1. Cd4ZnO5 (I4): r2SCAN meta-GGA electric field gradient Vzz at Cd 4.70 ×10²¹ V/m², EFG asymmetry parameter η at the Cd site 0.96, electric field gradient Vzz at Zn 3.32 ×10²¹ V/m², EFG asymmetry parameter η at the Zn site 0.00, abs(CQ) for Zn 9.78 MHz, Zn NQR frequency ν_NQR (highest line) 2.94 MHz
2. C13H9BrF3N (P21/m, No. 11): r²SCAN+rVV10 electric field gradient Vzz at N -8.69 ×10²¹ V/m², EFG asymmetry parameter η at the N site 0.10, abs(CQ) for N 4.30 MHz, N NQR frequency ν_NQR (highest line) 3.33 MHz, electric field gradient Vzz at Br 76.0 ×10²¹ V/m², EFG asymmetry parameter η at the Br site 0.15
3. La8Ag (I4/mmm): r2SCAN meta-GGA electric field gradient Vzz at Ag -1.01 ×10²¹ V/m², EFG asymmetry parameter η at the Ag site 0.00
4. Cl2 Ge1 Nd2 (P-3m1, No. 164): r²SCAN+rVV10 electric field gradient Vzz at Ge -1.53 ×10²¹ V/m², EFG asymmetry parameter η at the Ge site 0.00, abs(CQ) for Ge 7.27 MHz, Ge NQR frequency ν_NQR (highest line) 1.21 MHz, electric field gradient Vzz at Cl -1.58 ×10²¹ V/m², EFG asymmetry parameter η at the Cl site 0.00
5. Ti5TaIn4 (P4/mmm): r2SCAN meta-GGA electric field gradient Vzz at Ta -6.50 ×10²¹ V/m², EFG asymmetry parameter η at the Ta site 0.07, abs(CQ) for Ta 498 MHz, Ta NQR frequency ν_NQR (highest line) 107 MHz
6. Mo4 Ru1 V5 (P4/mmm, No. 123): r2SCAN meta-GGA electric field gradient Vzz at Ru -5.43 ×10²¹ V/m², EFG asymmetry parameter η at the Ru site 0.00, abs(CQ) for Ru 60.4 MHz, Ru NQR frequency ν_NQR (highest line) 18.1 MHz
7. Ge1 Li2 Zn1 (P63/mmc, No. 194): r2SCAN meta-GGA electric field gradient Vzz at Li -0.02 ×10²¹ V/m², electric field gradient Vzz at Zn 10.3 ×10²¹ V/m², EFG asymmetry parameter η at the Zn site 0.00, abs(CQ) for Zn 30.5 MHz, Zn NQR frequency ν_NQR (highest line) 9.14 MHz, electric field gradient Vzz at Ge -0.53 ×10²¹ V/m²
8. Ac1 O4 Rb2 Y1 (P2/m, No. 10): r2SCAN meta-GGA electric field gradient Vzz at Y 8.82 ×10²¹ V/m², EFG asymmetry parameter η at the Y site 0.14, electric field gradient Vzz at Ac 55.0 ×10²¹ V/m², EFG asymmetry parameter η at the Ac site 0.67
9. ordered Rb1.5K0.5CeSe3 (C2/m, No. 12): r²SCAN+rVV10 electric field gradient Vzz at K 1.87 ×10²¹ V/m², EFG asymmetry parameter η at the K site 0.72, abs(CQ) for K 2.73 MHz, K NQR frequency ν_NQR (highest line) 1.48 MHz, electric field gradient Vzz at Ce 8.01 ×10²¹ V/m², EFG asymmetry parameter η at the Ce site 0.75
10. ZrNi4Al (F-43m): r2SCAN meta-GGA electric field gradient Vzz at Zr 0.00 ×10²¹ V/m², electric field gradient Vzz at Ni -4.50 ×10²¹ V/m², EFG asymmetry parameter η at the Ni site 0.00, abs(CQ) for Ni 17.6 MHz, Ni NQR frequency ν_NQR (highest line) 8.82 MHz, electric field gradient Vzz at Al 0.00 ×10²¹ V/m²
11. Au9 Bi2 Ca1 (P63/mmc, No. 194): r2SCAN meta-GGA electric field gradient Vzz at Ca 1.88 ×10²¹ V/m², EFG asymmetry parameter η at the Ca site 0.00, abs(CQ) for Ca 1.86 MHz, Ca NQR frequency ν_NQR (highest line) 0.398 MHz, electric field gradient Vzz at Bi -4.65 ×10²¹ V/m², EFG asymmetry parameter η at the Bi site 0.00
12. Ti4CoCu (P4/mmm): r2SCAN meta-GGA electric field gradient Vzz at Co -0.58 ×10²¹ V/m², EFG asymmetry parameter η at the Co site 0.00, abs(CQ) for Co 5.91 MHz, Co NQR frequency ν_NQR (highest line) 1.27 MHz, electric field gradient Vzz at Cu -3.92 ×10²¹ V/m², EFG asymmetry parameter η at the Cu site 0.00
13. Hf1 Rh4 (I4/m, No. 87): r2SCAN meta-GGA electric field gradient Vzz at Hf 2.49 ×10²¹ V/m², EFG asymmetry parameter η at the Hf site 0.00, abs(CQ) for Hf 203 MHz, Hf NQR frequency ν_NQR (highest line) 43.5 MHz, electric field gradient Vzz at Rh 3.03 ×10²¹ V/m², EFG asymmetry parameter η at the Rh site 0.71
14. Mg2 Rh2 Sc1 (Cmmm, No. 65): r2SCAN meta-GGA electric field gradient Vzz at Sc -1.13 ×10²¹ V/m², EFG asymmetry parameter η at the Sc site 0.37, abs(CQ) for Sc 6.03 MHz, Sc NQR frequency ν_NQR (highest line) 1.27 MHz, electric field gradient Vzz at Mg 0.90 ×10²¹ V/m², EFG asymmetry parameter η at the Mg site 0.56
15. Nb1 Ni6 Zr1 (P-6m2, No. 187): r2SCAN meta-GGA electric field gradient Vzz at Zr -4.95 ×10²¹ V/m², EFG asymmetry parameter η at the Zr site 0.00, abs(CQ) for Zr 21.1 MHz, Zr NQR frequency ν_NQR (highest line) 6.32 MHz, electric field gradient Vzz at Nb -6.02 ×10²¹ V/m², EFG asymmetry parameter η at the Nb site 0.00
16. C1 Ge1 Ti3 (Pnma, No. 62): r2SCAN meta-GGA electric field gradient Vzz at Ge 6.93 ×10²¹ V/m², EFG asymmetry parameter η at the Ge site 0.70, abs(CQ) for Ge 32.8 MHz, Ge NQR frequency ν_NQR (highest line) 5.25 MHz, electric field gradient Vzz at C -0.58 ×10²¹ V/m², EFG asymmetry parameter η at the C site 0.37
17. Co1 Ge1 H1 Pa1 (P-6m2, No. 187): r2SCAN meta-GGA electric field gradient Vzz at Co 7.50 ×10²¹ V/m², EFG asymmetry parameter η at the Co site 0.01, abs(CQ) for Co 76.2 MHz, Co NQR frequency ν_NQR (highest line) 16.3 MHz, electric field gradient Vzz at Ge 2.52 ×10²¹ V/m², EFG asymmetry parameter η at the Ge site 0.03
18. Br12 Pb7 S1 (R-3, No. 148): r²SCAN+rVV10 electric field gradient Vzz at S 0.37 ×10²¹ V/m², EFG asymmetry parameter η at the S site 0.00, abs(CQ) for S 0.614 MHz, S NQR frequency ν_NQR (highest line) 0.307 MHz
19. C14H16N2O6Zn (P21/c): r²SCAN+rVV10 electric field gradient Vzz at N -7.26 ×10²¹ V/m², EFG asymmetry parameter η at the N site 0.24, abs(CQ) for N 3.59 MHz, N NQR frequency ν_NQR (highest line) 2.90 MHz, electric field gradient Vzz at Zn -3.32 ×10²¹ V/m², EFG asymmetry parameter η at the Zn site 0.14
20. Ba2CrNpO6 (Fm-3m): r²SCAN+U electric field gradient Vzz at Ba 0.63 ×10²¹ V/m², EFG asymmetry parameter η at the Ba site 0.00, abs(CQ) for Ba 3.57 MHz, Ba NQR frequency ν_NQR (highest line) 1.79 MHz, electric field gradient Vzz at Cr 0.127 ×10²¹ V/m², EFG asymmetry parameter η at the Cr site 0.00
21. O2 Pd1 (Pnnm, No. 58): r2SCAN meta-GGA electric field gradient Vzz at O -16.0 ×10²¹ V/m², EFG asymmetry parameter η at the O site 0.18, abs(CQ) for O 9.90 MHz, O NQR frequency ν_NQR (highest line) 2.95 MHz
22. LaNiPdSb2 (P4/nmm): r2SCAN meta-GGA electric field gradient Vzz at La 3.19 ×10²¹ V/m², EFG asymmetry parameter η at the La site 0.00, abs(CQ) for La 15.9 MHz, La NQR frequency ν_NQR (highest line) 3.40 MHz, electric field gradient Vzz at Ni -0.83 ×10²¹ V/m², EFG asymmetry parameter η at the Ni site 0.00
23. Ag6TeS2 (C2/m): r²SCAN+rVV10 electric field gradient Vzz at Te 30.8 ×10²¹ V/m², EFG asymmetry parameter η at the Te site 0.88, electric field gradient Vzz at S 4.98 ×10²¹ V/m², EFG asymmetry parameter η at the S site 0.82, abs(CQ) for S 8.35 MHz, S NQR frequency ν_NQR (highest line) 4.63 MHz
24. Pd3 Rh1 Sn2 (Pmc21, No. 26): r2SCAN meta-GGA electric field gradient Vzz at Rh -4.13 ×10²¹ V/m², EFG asymmetry parameter η at the Rh site 0.57
25. Ga1 Sc1 Y1 (P-62m, No. 189): r2SCAN meta-GGA electric field gradient Vzz at Y 2.73 ×10²¹ V/m², EFG asymmetry parameter η at the Y site 0.63, electric field gradient Vzz at Sc -1.64 ×10²¹ V/m², EFG asymmetry parameter η at the Sc site 0.96, abs(CQ) for Sc 8.71 MHz, Sc NQR frequency ν_NQR (highest line) 1.68 MHz
26. Pd3 Zr2 (Cmcm, No. 63): r2SCAN meta-GGA electric field gradient Vzz at Zr 2.47 ×10²¹ V/m², EFG asymmetry parameter η at the Zr site 0.30, abs(CQ) for Zr 10.5 MHz, Zr NQR frequency ν_NQR (highest line) 3.10 MHz
27. Ca2 Ga2 Ni1 (C2/m, No. 12): r2SCAN meta-GGA electric field gradient Vzz at Ni 1.44 ×10²¹ V/m², EFG asymmetry parameter η at the Ni site 0.32, abs(CQ) for Ni 5.65 MHz, Ni NQR frequency ν_NQR (highest line) 2.87 MHz
28. Cs2TlSbF6 (R3): r2SCAN meta-GGA electric field gradient Vzz at Tl -10.5 ×10²¹ V/m², EFG asymmetry parameter η at the Tl site 0.00, electric field gradient Vzz at Sb -26.8 ×10²¹ V/m², EFG asymmetry parameter η at the Sb site 0.00, abs(CQ) for Sb 352 MHz, Sb NQR frequency ν_NQR (highest line) 105 MHz
29. Bi1 Pd12 Y3 (P4/mmm, No. 123): r2SCAN meta-GGA electric field gradient Vzz at Bi 3.26 ×10²¹ V/m², EFG asymmetry parameter η at the Bi site 0.00, abs(CQ) for Bi 33.3 MHz, Bi NQR frequency ν_NQR (highest line) 5.54 MHz
30. Al12 Ni6 Sr1 (R-3m, No. 166): r2SCAN meta-GGA electric field gradient Vzz at Sr 0.85 ×10²¹ V/m², EFG asymmetry parameter η at the Sr site 0.00, abs(CQ) for Sr 6.23 MHz, Sr NQR frequency ν_NQR (highest line) 1.04 MHz, electric field gradient Vzz at Ni 0.96 ×10²¹ V/m², EFG asymmetry parameter η at the Ni site 0.72
31. Al1 Mg2 Ni2 (C2/c, No. 15): r2SCAN meta-GGA electric field gradient Vzz at Mg 1.30 ×10²¹ V/m², EFG asymmetry parameter η at the Mg site 0.85, abs(CQ) for Mg 6.26 MHz, Mg NQR frequency ν_NQR (highest line) 1.70 MHz, electric field gradient Vzz at Ni -3.51 ×10²¹ V/m², EFG asymmetry parameter η at the Ni site 0.43
32. Mg3CrPt12 (P4/mmm): r2SCAN meta-GGA electric field gradient Vzz at Cr 1.30 ×10²¹ V/m², EFG asymmetry parameter η at the Cr site 0.61, abs(CQ) for Cr 4.72 MHz, Cr NQR frequency ν_NQR (highest line) 2.50 MHz